{"compound": "CaAl2ZrO6", "space_group": "P4/mmm", "method": "MACE-MPA-0 (machine-learned potential)", "compression modulus [GPa]": 189}
{"compound": "Ta2S5", "space_group": "Pbam", "method": "MACE-MPA-0 (machine-learned potential)", "compression modulus [GPa]": 24}
{"compound": "TiCuNiAl", "space_group": "P4mm", "method": "PET-OMat-S (machine-learned potential)", "compression modulus [GPa]": 134}
{"compound": "WReO6", "space_group": "P4/mmm", "method": "GGA-PBE", "compression modulus [GPa]": 238}